First-principles data

When F on C's site in C [Fd-3m] (charge -2, spin 1/2, about Cs symmetry, nucleus: C with 4 C at 1.48 to 1.56 Å, 1.48 Å from the atom with the most spin, mean of 2 alike) is calculated with HSE06, the isotropic ¹³C hyperfine coupling a is -23.4 MHz, the axial ¹³C hyperfine coupling b (A∥ = a + 2b) is 0.97 MHz, the net spin on the atom (in its Voronoi cell) is -0.007 electrons, the net s spin on the atom (in its PAW sphere) is -0.004 electrons and the net p spin on the atom (in its PAW sphere) is -0.016 electrons.

We ran DD-PBE0 on HSE06 geometries on N$_{i}$ in 4H-SiC [P6$_3$mc] (4H polytype, charge 0, spin 1/2, about Cs symmetry, nucleus: C with 4 Si at 1.84 to 1.89 Å, 3.83 Å from the atom with the most spin) and found that its isotropic ¹³C hyperfine coupling a is 13.1 MHz, its axial ¹³C hyperfine coupling b (A∥ = a + 2b) is 1.78 MHz and its net spin on the atom (in its Voronoi cell) is 0.016 electrons.